With r2SCAN+rVV10, we obtain for the ligand transfer F* + SiCl2(CH3)2 → Cl* + SiFCl(CH3)2, which hands Cl to a top In atom (originally bonded to 6 F) on InF3(01-12) (1.17 nm² cell) a Cl-In separation at the saddle point (bond formed in the reaction) of 2.45 Å, a Si-F separation at the saddle point (bond formed in the reaction) of 1.79 Å, a silicon-chlorine distance in the transition-state geometry, for the bond that breaks of 2.53 Å, a F–In distance at the saddle point, shorter of two bonds broken by the reaction of 2.11 Å, a F-In distance at the transition state, a bond that the reaction breaks, longer of two of 3.50 Å and a lower bound on the imaginary frequency of the transition state of 70 cm⁻¹. Calculations on the ligand transfer F* + SiCl2(CH3)2 → Cl* + SiFCl(CH3)2, which hands Cl to a top In atom (originally bonded to 3 O and 3 F) on fluorinated bixbyite In2O3(111) with 3.4 F/nm² (1.78 nm² cell) with r2SCAN+rVV10 yield a Cl-In separation at the saddle point (bond formed in the reaction) of 3.81 Å, a Si-F separation at the saddle point (bond formed in the reaction) of 2.01 Å, a silicon-chlorine distance in the transition-state geometry, for the bond that breaks of 2.25 Å, a fluorine-indium distance in the transition-state geometry, for the bond that breaks of 2.35 Å and a lower bound on the imaginary frequency of the transition state of 116 cm⁻¹.